{"formula": "CsTa3O8 (cesium tantalum oxide)", "sg": "#166", "case": "(0001) slab", "xc": "DFT (r2SCAN)", "remark": "may be polar", "specific surface energy [J m⁻²]": 0.42}
{"formula": "Cs2MnAl(CN)6", "sg": "#225", "case": "(410) slab, non-spin-polarized", "xc": "r²SCAN+rVV10", "remark": "may be polar", "specific surface energy [J m⁻²]": 0.83}
{"formula": "LiBa6ScTe4S6", "sg": "P-3", "case": "(12-30) surface", "xc": "r²SCAN+rVV10", "specific surface energy [J m⁻²]": 0.47}
{"formula": "KCuO2 (potassium copper oxide)", "sg": "#47", "case": "(100) slab", "xc": "DFT (r2SCAN)", "remark": "may be polar", "specific surface energy [J m⁻²]": 1.16}
{"formula": "Sr8LaY7Te4S12", "sg": "#160", "case": "(10-14) slab", "xc": "DFT-PBEsol", "specific surface energy [J m⁻²]": 0.49}
{"formula": "K4ZnSeS2", "sg": "#14", "case": "(001) slab", "xc": "DFT (r2SCAN)", "specific surface energy [J m⁻²]": 0.19}
{"formula": "P4O6Se", "sg": "P21/c", "case": "(10-1) surface", "xc": "r²SCAN+rVV10", "specific surface energy [J m⁻²]": 0.14}
{"formula": "V4N5 (vanadium nitride)", "sg": "#194", "case": "(10-11) slab", "xc": "DFT-PBEsol", "specific surface energy [J m⁻²]": 2.96}
{"formula": "TiMnFeSi (titanium manganese iron silicide)", "sg": "#216", "case": "(210) slab", "xc": "DFT (r2SCAN)", "specific surface energy [J m⁻²]": 2.06}
{"formula": "TlCu3In6SiTe13", "sg": "#1", "case": "(001) slab", "xc": "r²SCAN+rVV10", "remark": "may be polar", "specific surface energy [J m⁻²]": 0.44}
{"formula": "InGaTeO6", "sg": "P42nm", "case": "(101) surface", "xc": "DFT (r2SCAN)", "specific surface energy [J m⁻²]": 1.28}
{"formula": "BaAl2Ge2 (barium aluminum germanide)", "sg": "#139", "case": "(104) slab", "xc": "DFT-PBEsol", "specific surface energy [J m⁻²]": 0.64}
{"formula": "CdSb2 (cadmium antimonide)", "sg": "#33", "case": "(100) slab", "xc": "r²SCAN+rVV10", "specific surface energy [J m⁻²]": 0.36}
{"formula": "SiNOF5", "sg": "#1", "case": "(120) slab", "xc": "r²SCAN+rVV10", "specific surface energy [J m⁻²]": 0.18}
{"formula": "Li5AgIn4Al2Te12", "sg": "#5", "case": "(061) slab", "xc": "DFT (r2SCAN)", "specific surface energy [J m⁻²]": 0.37}
{"formula": "Ir4Si5", "sg": "P21/m", "case": "(10-1) surface", "xc": "DFT (r2SCAN)", "specific surface energy [J m⁻²]": 1.87}
{"formula": "InGa2SnO6", "sg": "Pnnm", "case": "(010) surface", "xc": "DFT (r2SCAN)", "specific surface energy [J m⁻²]": 0.59}
{"formula": "HfZrCu intermetallic", "sg": "#12", "case": "(110) slab", "xc": "DFT (r2SCAN)", "specific surface energy [J m⁻²]": 2.11}
{"formula": "Cs4Cd2GeSiTe8", "sg": "Pca21", "case": "(012) surface", "xc": "r²SCAN+rVV10", "specific surface energy [J m⁻²]": 0.29}
{"formula": "MgPt2Be2 intermetallic", "sg": "#127", "case": "(310) slab", "xc": "DFT (r2SCAN)", "specific surface energy [J m⁻²]": 1.68}
{"formula": "Pd3Zn2", "sg": "Cmmm", "case": "(100) surface", "xc": "DFT (r2SCAN)", "specific surface energy [J m⁻²]": 1.52}
{"formula": "K2HfReO6 (potassium hafnium rhenium oxide)", "sg": "#225", "case": "(211) slab", "xc": "r²SCAN+rVV10", "specific surface energy [J m⁻²]": 1.55}
{"formula": "RhSbAs", "sg": "#14", "case": "(001) slab", "xc": "DFT (r2SCAN)", "specific surface energy [J m⁻²]": 1.10}
{"formula": "YBiO3 (yttrium bismuth oxide)", "sg": "#161", "case": "(01-12) slab", "xc": "DFT (r2SCAN)", "specific surface energy [J m⁻²]": 0.77}